First-principles data

[TPSSh] BeHg3S4 [#215]: calculated band gap = 1.08 eV
[r²SCAN] Cd2HgO3 [C2/m], on the lattice of Mg2HgO3: mean density of states in a window of roughly ±0.4 eV centred on E_F = 0.174 states/eV per atom
[PET-OMat-S (machine-learned potential)] ZrIr2Co [#123], (100) in-plane biaxial strain of -2.4%: mean atomic volume = 14.5 A^3/atom
[GGA-PBEsol] Ti2Cr2AlC3 MAX phase: mean atomic volume = 10.5 A^3/atom